First-principles data

Task: estimate the r2SCAN+SOC result for Hf₂ZnN [P6₃/mmc].
Answer: density of states within about 0.2 eV of the Fermi energy 0.368 states/eV per atom

Q: What does HSE give for AlB2-type ZrB₂ (+1% biaxial (10-10) strain at constant perpendicular cell length)?
A: The density of states within about 0.2 eV of the Fermi energy is 0.083 states/eV per atom, the strain energy is 4.088 meV atom⁻¹ and the mean in-plane normal stress in the tension-positive convention is 6.297 GPa.

Q: What does HSE12 give for Ni₂Ga₂Al [P-3m1] ((0001) plane strained biaxially by +1%)?
A: The density of states within about 0.2 eV of the Fermi energy is 0.200 states/eV per atom and the mean in-plane normal stress in the tension-positive convention is 2.955 GPa.

Q: What does OFR2 give for MgSnTe₂ [R-3m] (under 1 GPa)?
A: The density of states within about 0.2 eV of the Fermi energy is 0.021 states/eV per atom.

Task: estimate the HSE result for TaVGe2Si2 [Amm2].
Answer: density of states within about 0.2 eV of the Fermi energy 0.298 states/eV per atom

Task: estimate the r2SCAN+rVV10 result for Hf2Ti2Ru [R-3m] (on the lattice of Ti2Nb2Ru).
Answer: density of states within about 0.2 eV of the Fermi energy 0.834 states/eV per atom

Task: estimate the HSE result for RuPt3 [Cmmm].
Answer: density of states within about 0.2 eV of the Fermi energy 1.134 states/eV per atom and ⟨v_F⟩ 3.833 10⁵ m/s

Task: estimate the GGA-PBEsol result for LaPtAsO [P4/nmm].
Answer: density of states within about 0.2 eV of the Fermi energy 0.397 states/eV per atom

Q: What does HSE give for Ca₂PdAu [Fm-3m]?
A: The density of states within about 0.2 eV of the Fermi energy is 0.338 states/eV per atom and the ⟨v_F⟩ is 8.578 10⁵ m/s.

Task: estimate the HSE result for GeIn₂S₂Te₂ [R3m] (with the lattice vectors of SnIn₂S₂Te₂).
Answer: density of states within about 0.2 eV of the Fermi energy 0.210 states/eV per atom

Task: estimate the HSE result for HfW [P21/m] (on the lattice of TiW).
Answer: density of states within about 0.2 eV of the Fermi energy 0.645 states/eV per atom and ⟨v_F⟩ 5.255 10⁵ m/s

Q: What does DFT-LDA give for Hg₂Al [P6₃mc]?
A: The density of states within about 0.2 eV of the Fermi energy is 0.353 states/eV per atom.